Computed values

r²SCAN+rVV10 gives TiCl4 adsorbed on a full inhibitor layer of (dimethylamino)trimethylsilane (bound by SiMe3(NMe2) + H* → SiC3H9* + C2H7N; 3.4 per nm²), less one molecule per cell, on a-TiO2 with an OH site density of 4.1 sites/nm² (1.46 nm² cell) (remark: it binds more strongly between the inhibitors; one patch of a glass that a learned potential made) a closest Cl···Ti contact, Cl of the molecule to Ti of the surface of 2.58 Å, a closest Ti···O contact, Ti of the molecule to O of the surface of 2.00 Å, a z(Ti, precursor) − z(top heavy atom, undisturbed layer) of -2.7 Å and a net Bader charge on the adsorbed molecule of -0.16 e.